First-principles data

formula & space group & functional & remark & result \\
\hline
Mo2NdTlO8 & P4/nnc, no. 126 & r²SCAN & - & V_zz(Tl) 7.22 ×10²¹ V/m²; η_Q(Tl) 0.00; V_zz(Mo) -5.50 ×10²¹ V/m²; η_Q(Mo) 0.00; abs(C_Q) for Mo 2.93 MHz; maximum molybdenum nuclear quadrupole resonance (NQR) frequency 0.878 MHz \\
Sr6AgAl & I4/mmm & r²SCAN & - & mean atomic volume 43 Å³ per atom \\
Tl2ZnNiF6 & P4/mmm & r2SCAN+U shifted to the HSE06 gap & - & ordinary-ray index of refraction at a wavelength of 589 nm 1.86; refractive index n_c at 589 nm 1.87 \\
CsNaBi & P-1 & r2SCAN+rVV10 shifted to the HSE06 gap & - & long-wavelength index of refraction 2.91; clamped-ion dielectric permittivity ε(∞) 8.45; refractive index at 589 nm 2.96; optical birefringence (λ → ∞) 0.224; Δn(589 nm) 0.888; photon energy at which the direct absorption coefficient reaches 1 μm⁻¹ 0.79 eV \\
Sn2GaAg & P4/mmm, no. 123 & r²SCAN & - & heat of formation 0.2 eV/atom \\
Cu5Ag2 & I4/mmm & r²SCAN & - & incompressibility 137 GPa \\
Ca2Au3AlGe4 & P-4m2 & r²SCAN & - & plasma energy ħω_p 4.39 eV; Fermi-surface rms average of v_F 7.89 ×10⁵ m/s; interconnect figure of merit ρλ 22.0 ×10⁻¹⁶ Ω m²; smallest intraband plasma frequency 2.38 eV; largest principal plasma frequency 5.10 eV; ρ_0λ along the best axis 16.9 ×10⁻¹⁶ Ω m² \\
Zn3Ag2La2 & C2/m, no. 12 & r²SCAN & - & stiffness matrix element C44 21.0 GPa; stiffness matrix element C55 12.4 GPa; stiffness matrix element C66 26.0 GPa; stiffness matrix element C15 3.9 GPa; stiffness matrix element C25 -10.3 GPa; stiffness matrix element C35 -12.8 GPa \\
GdCCl & C2/m & r2SCAN+rVV10 & - & heat of formation -1.5 eV/atom \\
PaMn2Tl3S6 & C2/m, no. 12 & r2SCAN shifted to the HSE06 gap & - & long-wavelength index of refraction 2.90; clamped-ion dielectric permittivity ε(∞) 8.39; refractive index at 589 nm 3.73; optical birefringence (λ → ∞) 0.099; Δn(589 nm) 0.486; photon energy at which the direct absorption coefficient reaches 1 μm⁻¹ 1.97 eV \\
Rb3La2NdO6 & C2/m & HSE & 4f levels left out & theoretical bandgap energy 4.8 eV \\
ZnNi8Co2 & C2/m, no. 12 & r²SCAN & - & net magnetic moment μ 0.8 μB/atom \\
Pu3TlK4O12 & I4/m, no. 87 & r2SCAN+U & - & minimum Pu–O interatomic distance 1.83 angstrom; minimum Tl–O interatomic distance 2.53 angstrom; minimum K–O interatomic distance 2.85 angstrom \\
CuPtPd & I4mm, no. 107 & r²SCAN & - & average interband ε₂ between 800 and 2500 nm 47 \\
VCo2Ga3 & P4/mmm & r²SCAN & - & V_zz(V) -0.92 ×10²¹ V/m²; η_Q(V) 0.00; abs(C_Q) for V 1.16 MHz; maximum vanadium nuclear quadrupole resonance (NQR) frequency 0.249 MHz; V_zz(Co) 3.23 ×10²¹ V/m²; η_Q(Co) 0.00 \\
Fr4NpF10 & I4/m & r2SCAN shifted to the HSE06 gap & - & long-wavelength index of refraction 1.69; clamped-ion dielectric permittivity ε(∞) 2.85; refractive index at 589 nm 1.46; optical birefringence (λ → ∞) 0.058; Δn(589 nm) 0.213; photon energy at which the direct absorption coefficient reaches 1 μm⁻¹ 1.75 eV \\